{"compound": "cubic CoSi", "space_group": "P213", "system": "I interstitial, preferred site: substitutional I_Si with a Si_Co antisite and an off-lattice Co, nearest neighbours of I: 6 Co, 7 Si, I supplied by HI, H2 as by-product", "method": "r2SCAN", "remark": "not checked against measurements; the small cell strains the interstitial, raising its energy", "solution energy without ZPE correction [eV]": 12.36, "ZPE-corrected solution energy [eV]": 12.39}
{"compound": "amorphous indium gallium zinc oxide with an atomic ratio of In:Ga:Zn = 5:1:3", "system": "In atom (bonded to 6 O; to 5 O without the defect; 3.72 Å from the defect) at an O vacancy (charge +2; the missing O was bonded to 2 In and 2 Zn; nearest metals Zn at 2.4 Å, In at 2.6 Å, Zn at 2.6 Å, In at 2.7 Å and In at 3.3 Å)", "method": "r2SCAN", "remark": "not checked against measurements; a learned potential made the glass; includes a lasting rearrangement of the glass; without the cell's charged background, about 0.2 eV higher per unit of positive charge; with the core hole its sign may differ", "initial-state ΔBE(In 1s) vs. the In mean in the defect-free film [eV]": -0.03, "In 1s binding energy shift without final-state effects, relative to the same atom in the absence of the defect [eV]": -0.20}
{"compound": "amorphous Al2O3 surface at a coverage of 7.2 OH per nm²", "system": "C atom (in C12H33N4Zr; bonded to 3 H and N; one of 4 alike) of reacted Zr(NEtMe)4 (turned into C12H33N4Zr (with H from the slab, on O)), at a coverage of 0.45/nm²", "method": "HSE06 ΔSCF on r2SCAN+rVV10 geometries", "remark": "its lab check passed, but had no case like this; one small patch, and a learned potential made the glass; the surface is metastable, as it has a lower form; other products may be lower", "C 1s binding energy (referenced to the vacuum level of the adsorbate-free surface, calibrated to one measured line) [eV]": 290.86}
{"compound": "pristine Ru(0001)", "system": "band of the C-H stretch of CH bonded to two C and Ru (4 modes per cell) at the reacting site after the step C5H5* → C5H4* + H* (earlier: Cp is adsorbed alone), 1.0 nm² surface cell", "method": "r2SCAN+rVV10", "remark": "the product may have lower forms", "average length of the stretching bonds [Å]": 1.085, "bond-parallel Cartesian force constant k_∥ between the two bonded atoms [eV/Å²]": 32.6}
{"compound": "Zn4SeS3", "space_group": "P-43m", "system": "Bi on S's site, an ordered alloy", "method": "r2SCAN with HSE06 band edges", "remark": "spin-orbit coupling matters here, and is left out; the host's gap may be too narrow; this method missed its lab check", "(+2/+1) thermodynamic transition level above the valence band edge [eV]": 0.31, "(+2/+1) thermodynamic transition level below the conduction band edge [eV]": 2.72, "(+1/0) thermodynamic transition level above the valence band edge [eV]": 1.16, "(+1/0) thermodynamic transition level below the conduction band edge [eV]": 1.87, "(0/-1) thermodynamic transition level above the valence band edge [eV]": 1.69, "(0/-1) thermodynamic transition level below the conduction band edge [eV]": 1.34}
{"compound": "ferroelectric Pca2_1 Hf0.5Zr0.5O2(001) film sandwiched between W(110) electrodes under short-circuit conditions", "system": "8 cation planes thick, ordered alloy, bcc W strained to fit the film, single domain, polarization counted from cubic fluorite, with Ge in place of all the outermost cations at its top interface, polarized toward the top interface", "method": "r2SCAN+rVV10", "remark": "not checked against measurements", "mean bulk cation–anion polar displacement along the out-of-plane direction [Å]": 0.29}
{"compound": "initially bare amorphous InGaZnO4, then with 1.7 HCl per nm² added", "system": "recoil ejection of Cl from the surface, single recoil event of 5.158 eV, Cl knocked outward at 0° to the surface normal, starting 0.61 Å below the highest atom, 1 Cl-Ga bond to the substrate, 1.16 nm² supercell at 0 K", "method": "r2SCAN molecular dynamics", "remark": "a learned potential made the glass", "pull-back force on Cl at 10.3 fs [eV/Å]": 2.34, "pull-back force on Cl at 20.8 fs [eV/Å]": 2.16, "pull-back force on Cl at 34.3 fs [eV/Å]": 1.64, "pull-back force on Cl at 50.8 fs [eV/Å]": 1.19, "pull-back force on Cl at 68.8 fs [eV/Å]": 0.65, "pull-back force on Cl at 91.3 fs [eV/Å]": 0.38}
{"compound": "ferroelectric orthorhombic HfO2", "system": "Hf-site Y adjacent to Hf-site Ti, charge 0, spin 1/2, about C1 symmetry, nucleus: Hf with 7 O at 2.04 to 2.22 Å, 3.19 Å from the atom with the most spin", "method": "HSE06", "remark": "a lower, rearranged state exists; the electron may be partly the host's own", "Voronoi spin population of the atom [electrons]": -0.005, "d-projected spin magnetization within the atom's PAW sphere [electrons]": -0.004}